Simulation summary

Calculations on Hf0.5Zr0.5O2 (polar orthorhombic Pca2₁) doped with Gd on 6.25% of the cation sublattice and charge-balanced by vacancies on 1.56% of O sites ((001) film at +1% biaxial strain, one quasi-random Hf15Zr15Gd2O63 cell) with r2SCAN+rVV10 yield an effective coordination number of oxygen of 3.3 and an average first-shell bond length of O of 2.148 Å.